Simulation summary

Task: estimate the G0W0 and the Wannier-Mott model, for the lowest exciton, which may be dark or indirect result for tetragonal FeGa3 in P42/mnm (at the r2SCAN geometry) (remark: estimated for the indirect exciton, with the direct one at 0.81 eV, and with the binding by the Wannier–Mott model).
Answer: calculated optical gap 0.62 eV

Q: What does r2SCAN with HSE06 band edges give for the V2C/InGaP2 (001) metal-semiconductor junction (remark: this method failed its lab check)?
A: The electron barrier is 0.86 eV and the hole barrier is 0.87 eV.

Task: estimate the r2SCAN+SOC result for tetragonal FePd9Te2 in P4/mmm.
Answer: magnetic anisotropy constant -0.20 MJ/m³ and magnetic anisotropy energy -0.24 meV per magnetic atom

Task: estimate the r2SCAN+rVV10 result for Rb2CeNp2S6 in C2/m.
Answer: sizes of spin moments (with spin-orbit coupling, Ce) 0.65 μB, sizes of spin moments (with spin-orbit coupling, Np) 3.29 μB and net spin moment (with spin-orbit coupling) 7.73 μB per formula unit

Q: What does r2SCAN with HSE06 band edges give for a substitutional lead impurity at the bismuth site in trigonal BiB2O4F in P32 (in the growth regime where the defect forms most readily)?
A: The formation energy with Fermi level at valence band top (charge +1) is 0.20 eV.

Q: What does r2SCAN+SOC give for La2ScVO6 in P21/c?
A: The magnetic anisotropy constant is 0.0021 MJ/m³ and the magnetic anisotropy energy is 0.0017 meV per magnetic atom.

Q: What does r2SCAN with HSE06 band edges give for V on Ti's site in Ruddlesden–Popper Sr3Ti2O7 in I4/mmm (in the growth that favours it most)?
A: The formation energy with Fermi level in mid gap is -0.63 eV.

Q: What does r2SCAN+SOC give for monoclinic AgV2S4 in C2/m?
A: The magnetic anisotropy constant is 0.064 MJ/m³, the magnetic anisotropy energy is 0.025 meV per magnetic atom, the magnetic anisotropy field is 0.59 T, the magnetic hardness parameter is 1.03 and the bound on the energy product is 15 kJ/m³.

Task: estimate the r2SCAN+rVV10 with HSE06 band edges result for cubic PbS (110) deposited on orthorhombic YAlO3 (100) (remark: this method missed its lab check).
Answer: conduction offset (film less substrate) -3.81 eV

Task: estimate the r2SCAN result for orthorhombic La2Ir3Al5 in Ibam.
Answer: field gradient's asymmetry (La) 0.11

Task: estimate the r2SCAN+U result for Ba3Cr2PuO9 in P-3m1.
Answer: energy above hull 44 meV/atom

Q: What does r2SCAN+rVV10 give for La3AuN in P4/mbm?
A: The field gradient Vzz (Au) is -12.6 ×10²¹ V/m², the field gradient's asymmetry (Au) is 0.59, the quadrupole coupling size (Au) is 167 MHz and the highest NQR line (Au) is 88.0 MHz.